DFT results

Q: What does DFT (PBEsol) give for a single Mo adatom on Cu(100) with Pt in a quarter of its top layer (remark: not checked against measurements; functionals disagree on its spin; the added element's arrangement is assumed)?
A: The lowest-barrier direction's hop activation energy is 0.707 eV and the E_exch, barrier for swapping with a top-layer atom is 0.467 eV.